{"compound": "Hf2RuAl3", "space_group": "P6_3/mmc", "method": "r²SCAN", "B0 [GPa]": 155}
{"compound": "MgHf3Co8", "space_group": "P3m1", "method": "r²SCAN", "N(EF) [per eV per atom]": 1.02}
{"compound": "YSc3Ga4", "space_group": "P4/mmm", "method": "r²SCAN", "4p-projected electron count per Ga site in the occupied bands": 2.3, "occupied Ga 4p band center relative to the Fermi level [eV]": -2.64}
{"compound": "RbK2(CO3)2", "space_group": "R-3m", "method": "r²SCAN", "average Bader volume of Rb [Å3]": 26.6, "average Bader volume of K [Å3]": 19.1, "average Bader volume of C [Å3]": 3.1, "average Bader volume of O [Å3]": 16.9}
{"compound": "Ba2SnBi4", "space_group": "I4/mmm", "method": "r2SCAN+rVV10", "EFG tensor eigenvalue Vzz for Ba [×10²¹ V/m²]": 5.12, "quadrupole asymmetry parameter for barium": 0.05, "absolute value of eQV_zz/h at the barium nucleus [MHz]": 29.2, "highest zero-field quadrupole resonance frequency of the Ba nuclei [MHz]": 14.6, "EFG tensor eigenvalue Vzz for Sn [×10²¹ V/m²]": 20.3, "quadrupole asymmetry parameter for tin": 0.00}
{"compound": "Sr2MnPd3As4", "space_group": "P-4m2", "method": "r²SCAN", "average volume per atom [A^3/atom]": 20.2}
{"compound": "BaYAuTeSe2", "space_group": "Cmcm", "method": "r2SCAN+rVV10 shifted to the HSE06 gap", "computed absorption threshold measured from the band-gap energy [eV]": 0.24, "photon energy hν at the 10 per micron onset of direct absorption [eV]": 2.95, "direct absorption coefficient at 589 nm [per μm]": 1.2, "theoretical maximum power conversion efficiency of a 0.5 μm thick solar cell from direct absorption [%]": 21.2}
{"compound": "C13H11BrF3NO4", "space_group": "P-1", "method": "r2SCAN+rVV10", "density of states effective mass for electrons [m₀]": 6.6, "effective density of states in the conduction band at room temperature [cm^-3]": 4.3e+20, "energy distance from the lowest conduction band to the next [eV]": 0.03, "hole effective mass mh* [m₀]": 6.2, "valence-band density-of-states effective mass [m₀]": 6.7, "valence band effective density of states Nv at room temperature [cm^-3]": 4.4e+20}